DFT results

| Formula | Space group | Case | Method | Remark | Result |
|---|---|---|---|---|---|
| ZnSe (F-43m) with In on 6.25% of the Zn sites (1.4×10²¹ cm⁻³) | - | periodic array of neutral dopants, at the undoped r2SCAN lattice, no spin-orbit coupling | LAK on r2SCAN geometries | not checked against measurements; its carriers are neither clearly free nor bound | mean energy of the minority-spin In s level in the conduction band (above the valence band edge) 3.07 eV; bottom of the minority-spin In s level in the conduction band (above the valence band edge) 2.88 eV; top of the minority-spin In s level in the conduction band (above the valence band edge) 3.14 eV; filling of the minority-spin In s level in the conduction band 0.0 %; share on In of the minority-spin In s level in the conduction band 42 % |
| α-quartz SiO2(0001) with 9.7 geminal silanols per nm² | - | C atom (in a molecule with no bond to the surface; bonded to 3 H and C) of intact adsorbed acetic acid, coverage 0.70 per nm² | r2SCAN on r2SCAN+rVV10 geometries | - | ground-state QTAIM charge of C 0.01 e; Bader charge on core-ionised C, counting the hole's positive charge -1.14 e; screening electrons gained by the adsorbate with the core hole (Bader count, which overstates charge transfer) 0.07 |
| O vacancy near the interface of orthorhombic HfO2(100) on amorphous SiO2 | - | 3.3 Å into the amorphous SiO2 from interface 2, at a site bonded to 2 Si | TASK | one site in one model; shallow levels aren't counted | stable charge q for E_F at the VBM of orthorhombic HfO2 2 e; q_stable at E_F = E_CBM of orthorhombic HfO2 0.00 e |
| V2AlC (vanadium aluminum carbide) | P63/mmc | Ag interstitial migration | r2SCAN | - | local magnetic moment on Ag in the most stable configuration 0 Bohr magnetons; relaxation volume in the lowest-energy state 19.5 Å^3; closest Ag-Al contact in the lowest-energy structure 2.23 Å; closest Ag-V contact in the lowest-energy structure 2.74 Å |
| Co(Me-amd)2 adsorbed on Co/Si-terminated CoSi(100) precovered with 14.1 Si per nm² | - | 1.56 nm² cell, Me-amd: N,N'-dimethylacetamidinate | rev-vdW-DF2 | this method missed its lab check on clean surfaces; the surface itself rearranges; the clean surface was searched harder than the layer | weakening of adsorption relative to the clean surface (positive if weaker) 0.85 eV |
| MgF2 (bulk) | P42/mnm | etch reaction MgF2(s) + 2 NMe3(g) → MgF2(NMe3)2(g) | RPBE//r2SCAN+rVV10 | only r2SCAN+rVV10 has a lab check's verdict | energy of the overall reaction per atom removed 1.39 eV |
| amorphous gallium zinc oxide with an atomic Ga:Zn ratio of 5:1 | - | Zn atom (bonded to 5 O; 3.84 Å from the defect) at an O vacancy (charge 0; the missing O was bonded to 3 Ga; nearest metals Ga at 1.5 Å, Ga at 1.6 Å, Ga at 2.8 Å, Ga at 3.1 Å and Ga at 3.7 Å) | r2SCAN | not checked against measurements; a learned potential made the glass; with the core hole its sign may differ | initial-state contribution to the Zn 1s binding energy shift from the average over Zn atoms in the defect-free film -0.23 eV; initial-state chemical shift of the Zn 1s XPS binding energy from the same atom's defect-free value -0.11 eV |
| TaAl3 (tantalum trialuminide) | I4/mmm | D022 structure, under a constant hydrostatic pressure of 8 GPa, in tension along [001], other stresses relaxed, stress and strain counted from the hydrostatic state | r2SCAN | past the first instability in r2SCAN | minimum Ta–Al distance at maximum stress among atoms that are neighbors in the unstrained crystal 2.6 Å; d_max(Ta–Al) at peak stress over pairs that are neighbors at zero strain 3.23 Å; minimum Al–Al distance at maximum stress among atoms that are neighbors in the unstrained crystal 2.6 Å; longest Al–Al bond length at peak stress (bonds as defined in the unstrained crystal) 3.23 Å |
| Ta2N (ditantalum nitride) | P-31m | Pt diffusion via vacancies, on Ta's site, paired with a vacancy of Ta | PBEsol on r2SCAN geometries | not checked against measurements; the host rearranges differently round the pair and the lone vacancy | solute–vacancy binding energy (positive = attractive) 0.47 eV |
| the reaction CN* → C* + N* on Al/Co-terminated CoAl(110) | - | - | RPBE//rev-vdW-DF2 | not checked against measurements | reaction energy for separately adsorbed reactants and products 0.34 eV |
| amorphous In-Ga oxide (In:Ga = 2:1) | - | O atom (bonded to 3 In and 1 Ga; to 2 In and 1 Ga without the defect; 2.89 Å from the defect) at an O vacancy (charge 0; the missing O was bonded to 4 In; nearest metals In at 1.7 Å, In at 1.9 Å, In at 2.3 Å, In at 2.4 Å and Ga at 3.5 Å) | LAK on r2SCAN geometries | such values missed their lab check; a learned potential made the glass; it may ionize in a larger cell | nuclear quadrupole coupling constant C_Q of ¹⁷O 2.58 MHz |
| surface step Rh(CH2CHCH2)(CO)2* + O* → Rh(CH2CHCH)(CO)2* + OH* on an Rh(111) slab carrying 7.9 preadsorbed O atoms per nm² | - | 1.01 nm² cell | harmonic transition-state theory on rev-vdW-DF2 | this method missed its lab check on clean surfaces' barriers; the layer rearranges into a higher form than its reference, and a lower one may exist; the search may have missed a lower arrangement of the layer; may be too fast, as any rise to the separated fragments isn't counted | log10 of the site-normalized forward rate constant in s⁻¹ at unit coverages, 200 °C -3.2; log10 of the site-normalized forward rate constant in s⁻¹ at unit coverages, 300 °C -0.3; log10 of the site-normalized forward rate constant in s⁻¹ at unit coverages, 400 °C 1.7 |
| oxygen interstitial near the heterointerface of an amorphous ZrO2 film on amorphous Al2O3 | - | 1.5 Å into the amorphous Al2O3 from interface 1, bonded to 1 Al + 3 Zr at charge +2, bonded to 3 Al + 1 Zr at charge -2 | HSE06 | one site in one model; a metastable level; not converged with the cell's size; this method missed its lab check; includes rebonding | ΔQ (0/-1) 17.5 amu^½ Å |
| beta-silicon nitride | P63/m | Hg_Si, charge -3, spin 1/2, about Cs symmetry, nucleus: N with 3 Si at 1.74 to 1.76 Å, 3.15 Å from the atom with the most spin | HSE06 | this charge is never the stable one | isotropic part of the nitrogen-14 hyperfine tensor 6.32 MHz; ¹⁴N anisotropic hyperfine constant b (A∥ = a + 2b) 2.05 MHz; ¹⁴N nuclear quadrupole coupling constant -2.50 MHz; asymmetry parameter of the electric-field-gradient (EFG) tensor 0.02; spin density integrated over the atom's Voronoi cell 0.052 electrons; atomic s spin population ρ_s (PAW sphere) 0.002 electrons |
| pristine (110) face of NiAl | - | ordered monolayer of the sulfonic acid C4H10O3S (R-SO3H → RSO3* + ½ H2, R = butyl) | rev-vdW-DF2 | this kind of calculation missed its lab check | packing density with the lower energy per molecule (3.46 vs. 4.33) 3.46 molecules/nm² |
| hexagonal La2O3 | P-3m1 | Si on La's site next to a vacancy of La, charge -1, spin 1/2, about C1 symmetry, nucleus: La with 7 O at 2.26 to 2.93 Å, 2.51 Å from the atom with the most spin | PBEsol on HSE06 geometries | this charge is never the stable one; the isotropic part lacks core polarization | ¹³⁹La isotropic hyperfine coupling constant -14.4 MHz; axial component T of the ¹³⁹La A-tensor (A∥ = a_iso + 2T) 2.44 MHz |
| elementary step SiF(CH3)2* + * → Si(CH3)2* + F* on Pt(111) | - | - | r2SCAN+rVV10//rev-vdW-DF2 | not checked against measurements | reaction energy for separately adsorbed reactants and products 1.42 eV |
| ordered Hf0.5Zr0.5O2 | Pc | N_O–Sc_Hf complex, polar orthorhombic phase, Hf and Zr in alternate (001) planes, charge 0, at a 3-fold site of O, C1 symmetry, local vibrational mode: the only one, mainly a stretch of O-N | RPBE at r2SCAN's lattice | its lab check passed, but had no case like this; may lie within the host's longitudinal optical band | harmonic vibrational frequency 782 cm⁻¹ |
| the reaction Al(CH3CH(CH2)CH3)2* + CuI* → Al(CH3CH(CH2)CH3)2I* + Cu* on Al/Cu-terminated θ-CuAl2(101) | - | - | harmonic transition-state theory on optB88-vdW//rev-vdW-DF2 | the same calculation in rev-vdW-DF2 missed its lab check on barriers; only an estimate, as no saddle converged | log10 of the site-normalized forward rate constant in s⁻¹ at unit coverages, 200 °C 9.2; log10 of the site-normalized forward rate constant in s⁻¹ at unit coverages, 300 °C 9.5; log10 of the site-normalized forward rate constant in s⁻¹ at unit coverages, 400 °C 9.8; log10 of the site-normalized backward rate constant in s⁻¹ at unit coverages, 300 °C 11.7 |
| elementary step CH3CH2I* → CH2CH2I* + H* on Mo(110) precovered with 2.3 cyclopentadienyl groups per nm² | - | 1.75 nm² cell | harmonic transition-state theory on r2SCAN+rVV10//rev-vdW-DF2 | the same calculation in rev-vdW-DF2 missed its lab check on clean surfaces' barriers; the saddle is mainly another motion than the bond's breaking; further bonds break past the saddle | lg(k_fwd/s⁻¹) at 200 °C 11.5; lg(k_fwd/s⁻¹) at 300 °C 11.7; lg(k_fwd/s⁻¹) at 400 °C 11.9 |
| pristine (110) face of RuAl | - | ordered monolayer of the alkyne C10H18 (R-C≡CH → RCC* + ½ H2, R = octyl), 3.99 molecules per nm², 1 per cell | r2SCAN+rVV10 on rev-vdW-DF2 geometries | this kind of calculation missed its lab check; r2SCAN+rVV10's magnetism here may be an artefact; such changes were mostly too negative | change in work function after coating (Δφ) -0.78 eV |
| Ge(100)-(2×1) where each dimer bears one SH on one atom and one H on the other, the SH all on the same side of the row | - | recoil ejection of H from the surface, kick along the outward normal to the H atom, which has 1 H-S bond to the surface and is outermost, 1.28 nm² cell at 0 K, one trajectory after a recoil of 4.562 eV | r2SCAN molecular dynamics | - | height of the H atom above its initial position at 1.86 fs 0.54 Å; height of the H atom above its initial position at 3.95 fs 1.06 Å; height of the H atom above its initial position at 6.58 fs 1.53 Å; height of the H atom above its initial position at 11.15 fs 2.03 Å; height of the H atom above its initial position at 18.01 fs 2.52 Å |
| HCOO adsorbed on the (211) face of iridium after preadsorption of 1.6 C5H4CH3 groups per nm² | - | 1.82 nm² cell | rev-vdW-DF2 | this method missed its lab check on clean surfaces; the clean surface's cell may differ in width | weakening of adsorption relative to the clean surface (positive if weaker) 0.00 eV |
| TiSi (titanium monosilicide) | Pnma | Ar interstitial migration, in the fastest direction, along [010], under 1 bar of Ar, as if the solution stayed dilute and no compound formed | r2SCAN + harmonic transition-state theory | not checked against measurements; the small cell strains the interstitial, raising its energy; the small cell strains the saddle, raising its energy; one hop wasn't confirmed by a DFT saddle, so a barrier may be higher | log10 permeability in atoms/(m·s) at 100 °C -143.4; log10 permeability in atoms/(m·s) at 400 °C -72.7; log10 permeability in atoms/(m·s) at 800 °C -39.9 |
| pristine (100) face of MgO | - | ordered monolayer of the carboxylic acid C11H5F17O2 (R-COOH → RCOO* + H*, R = 1H,1H,2H,2H-perfluorodecyl, H* on a surface anion) | BEEF-vdW on rev-vdW-DF2 geometries | this kind of calculation missed its lab check | energetically most favorable coverage on a per-molecule basis (out of 2.84, 3.25 and 3.79) 3.25 molecules/nm² |
| HF-mediated Sc–O bond scission in the Sc2O3 model cluster ScF2(H2O)-OSc(OH)2(H2O) in water | - | 3 further explicit waters, etchant at 1 mol/L, a path on which the metal first binds the new group | ωB97M-V/SMD//B3LYP-D4 | this method missed its lab check; includes the metal's uptake of water; the metal may hold too few waters; forms with a further bridge, which can be much lower, were left out | electronic energy of TS1 (Sc–F bond formation) relative to the isolated reactants -163.7 kJ/mol; E_el(product complex) − E_el(separated reactants) -169.6 kJ/mol |
| amorphous In-Zn oxide (In:Zn = 2:1) | - | O atom (bonded to 4 In and 1 Zn at 2.08 to 2.43 Å), defect-free, quenched sample 4 | HSE06 on r2SCAN geometries | such values missed their lab check; a learned potential made the glass; the sign means little, as η is near 1 | nuclear quadrupole coupling constant C_Q of ¹⁷O 1.97 MHz |
| am-HfO2 with a surface OH concentration of 6.7 per nm² | - | O atom (bonded to C and Ti, and to Hf of the surface; one of 3 alike) of intact adsorbed Ti(OMe)4, coverage 0.84 per nm² | r2SCAN ΔSCF on r2SCAN+rVV10 geometries | not checked against measurements; one small patch, and a learned potential made the glass; a bond of the surface opens | core-level O 1s binding-energy shift (relative to O bonded to C and Ti in gaseous Ti(OMe)4) -0.88 eV; initial-state part of the O 1s shift (relative to O bonded to C and Ti in gaseous Ti(OMe)4) 0.31 eV; final-state (screening) part of the O 1s shift (relative to O bonded to C and Ti in gaseous Ti(OMe)4) -1.19 eV |
| Ti-substituted Pca2₁ ZrO2, 12.5% of cation sites | - | (111) film at +2% biaxial strain, one quasi-random Zr28Ti4O64 cell, uniform polarization reversal with the polar and spacer layers swapping roles | PBEsol | the same calculation in r2SCAN+rVV10 missed its lab check; the polar phase is strongly distorted; real films switch at far lower fields | intrinsic coercive field for forward switching, from the steepest slope of the energy path 4.6 MV/cm; intrinsic E_c from the steepest slope of the path (backward) 4.5 MV/cm |
| interstitial hydrogen in amorphous indium tantalum oxide (In:Ta = 5:1) | - | - | DD-PBE0 | a learned potential made the glass; not checked against measurements; in r2SCAN it would probably ionise first at most sites | site-to-site standard deviation of the lowest H hopping barrier, metal-to-metal hops, q = -1 0.29 eV |
| amorphous In-Ga-Zn oxide (In:Ga:Zn = 4:1:1) | - | O atom (bonded to 4 In and 1 Ga at 2.09 to 2.54 Å), defect-free, quenched sample 5 | HSE06 on r2SCAN geometries | such values missed their lab check; a learned potential made the glass | nuclear quadrupole coupling constant C_Q of ¹⁷O -2.12 MHz |
| hydrogen-covered InN(0001) | - | reaction N2H4(g) + H* → N2H3* + H2(g) (exchange with a surface group; the molecule's H atom bonds to the surface group's H atom, and the rest of the molecule stays on the surface) at a surface In atom, H on three top atoms in four, 1.30 nm² cell | r2SCAN+rVV10 | not checked against measurements; other bonds change too | reactant adsorption energy (negative if bound) -1.98 eV; reaction energy after desorption of the gaseous product, relative to the separated reactants -1.09 eV; reaction energy ΔE, separated reactants → adsorbed products (before desorption) -1.14 eV; desorption energy of the gas-phase product 0.04 eV |